First-principles data

compound; system; theory; remark; result
a bilayer of α-In2Se3 (fourfold side up) on α-In2Se3 (fourfold side down) midway between AbBcA BaCcB and AbBcA CbAaC stacking; sites lettered from the bottom, anions in capitals, doped by two symmetric gates, carriers at 300 K, atoms held fixed; DFT (LDA); not checked against measurements; "electronic free energy relative to AbBcA BaCcB stacking with 3×10¹³ holes per cm² 25.59 meV per unit cell; electronic free energy relative to AbBcA BaCcB stacking with 1×10¹³ holes per cm² 25.40 meV per unit cell; electronic free energy relative to AbBcA BaCcB stacking with 0.3×10¹³ holes per cm² 25.27 meV per unit cell; electronic free energy relative to AbBcA BaCcB stacking with no carriers 25.21 meV per unit cell; electronic free energy relative to AbBcA BaCcB stacking with 0.3×10¹³ electrons per cm² 25.22 meV per unit cell; electronic free energy relative to AbBcA BaCcB stacking with 1×10¹³ electrons per cm² 25.18 meV per unit cell"
the reaction NH3* → NH2* + H* on Ir(111) precovered with 7.8 F per nm²; 1.03 nm² cell; harmonic transition-state theory on RPBE//rev-vdW-DF2; any barrier to entering the layer is left out; decadic logarithm of the reactive sticking coefficient at 300 °C in the absence of blocking by the layer -4.2
Si-for-Hf substitution at the (010)-plane 180° ferroelectric domain wall in o-phase (Pca2_1) HfO2; with the tetragonal pattern kept and the polar layers in register, charge 0, defect at (0, 0, 0) of the non-polar parent's cell, one defect per 53 Å² of wall, wall moving with oxygen staying in its cation tetrahedron; HSE06 on r2SCAN+rVV10 geometries; "not checked against measurements; the wall slides freely from some places"; "overall migration barrier of the domain wall past the defect in the easier direction 1.129 eV; Ea for domain-wall motion past the defect (overall, hard direction) 1.129 eV"
layered hexagonal Al0.67Sc0.33N (layers constrained to be planar) co-doped with 2.08% Ti on the cation sublattice and 2.08% C on the anion sublattice; stress-free, one quasi-random Al31Sc16TiCN47 cell; DFT (LDA); not checked against measurements; "lattice parameter a 3.413 Å; cell parameter c 4.235 Å"
dissociation of adsorbed SiHBr3 into adsorbed SiHBr2 and Br on Mo(110); -; harmonic transition-state theory on RPBE//rev-vdW-DF2; "it probably has a faster way to split; the reactant is unbound in this method, so this means little"; "log₁₀ of the forward rate constant kf (s⁻¹) at 200 °C 12.4; log₁₀ of the forward rate constant kf (s⁻¹) at 300 °C 12.4; log₁₀ of the forward rate constant kf (s⁻¹) at 400 °C 12.4"
polar orthorhombic Pca2_1 phase of ZrO2 with 12.5% of its cations replaced by Y clustered on neighbouring sites and 3.12% of its O sites vacant for charge compensation; stress-free, Zr28Y4O62 cell; r2SCAN+rVV10; the polar phase is strongly distorted; "mean Bader net atomic charge on yttrium 2.24 e; mean Bader net atomic charge on zirconium 2.68 e; mean Bader net atomic charge on oxygen -1.36 e"
hexagonal CdSe; C substituting for Se; G0W0@r2SCAN + r2SCAN+rVV10 relaxation energies; "spin-orbit coupling matters here, and is left out; a charge may not be stable; not converged with the cell's size; not checked against measurements"; "(+3/+2) level relative to the valence band maximum -0.02 eV; (-1/-2) level relative to the valence band maximum 1.64 eV"
GaN:Mg,Hf (12.5 and 12.5 cat%, respectively), layered hexagonal structure with the layers fixed flat; stress-free, one quasi-random Ga36Mg6Hf6N48 cell; r2SCAN+rVV10; not checked against measurements; "lattice parameter a 3.392 Å; cell parameter c 4.617 Å"